Calculated properties

* YCdIn2 intermetallic (#12): TM electronic density of states near the Fermi level (within about 0.4 eV) 0.373 states/eV per atom
* niobium arsenide NbAs (#109), (100) plane strained biaxially by -2.4%: HISS+SOC E_strained − E_unstrained 20.07 meV per atom, average in-plane stress (tensile positive) -7.978 GPa
* MgCN2 (P63/mmc), +0.75% shear strain between [1-100] and [11-20]: r2SCAN (remark: doubtful) c-axis lattice thermal conductivity at 300 K 20.94 W/m-K
* lead zinc sulfide PbZn3S4 (#215): PBEsol enthalpy of formation -0.58 eV/atom
* gallium antimonide GaSb (#166): r2SCAN E − EZB 84.37 meV per atom
* ScAuGe (P63mc), +1% uniaxial strain along [11-20], other dimensions held: r2SCAN electronic density of states near the Fermi level (within about 0.2 eV) 0.316 states/eV per atom, E_strained − E_unstrained 1.139 meV per atom, σ_uniaxial (tensile > 0) 1.931 GPa
* SnTi2S6 (C2/m): HSE06 calculated lowest direct bandgap 1.358 eV
* lithium tantalum bismuth oxide Li2TaBiO6 (#146): r2SCAN hole effective mass mh* harmonically averaged over directions 2.168 m_0
* ordered Hf0.5Zr0.5Rh2 (#216): HSE06 (remark: without LO-TO splitting) top zone-centre optical mode 314 cm^-1
* Be5Pt intermetallic (#216), (001) plane strained biaxially by -3.6%: MS0 E_strained − E_unstrained 36.12 meV per atom, average in-plane stress (tensile positive) -19.66 GPa
* ZrAgInSn (Pmmm): r2SCAN+SOC enthalpy of formation -0.29 eV/atom
* CuPt4 intermetallic (#87): PBEsol C33 320.1 GPa, C44 97.56 GPa, νH 0.376, longitudinal sound velocity vl (polycrystalline) 4.296 km/s, speed of sound (shear waves, polycrystal) 1.917 km/s, Debye temperature from elastic constants 264.8 K